Calculated properties

cubic yttria in Ia-3, Al-on-Y substitution (Al_{Y}), on the Y site with 6 O neighbours at a mean 2.28 Å, net spin 0 μB at charge 0 and 1 μB at charge -1 / r2SCAN (remark: the carrier changes its orbital on the way; the host also self-traps holes; such barriers missed their lab check, and real ones can be far lower) / classical activation energy for hole capture at charge -1, from the CC diagram 2.46 eV